Simulation summary

[scalar-relativistic ωB97M-V] two-atom system of uncharged Pd and Bi in free space, lowest electronic state found, head-on collision, vs. center-of-mass energy (remark: not checked against measurements; lacks spin-orbit coupling, which matters here): distance of closest approach (at 1 eV) = 2.073 Å, distance of closest approach (at 3 eV) = 1.959 Å, distance of closest approach (at 10 eV) = 1.768 Å, distance of closest approach (at 30 eV) = 1.545 Å, distance of closest approach (at 100 eV) = 1.276 Å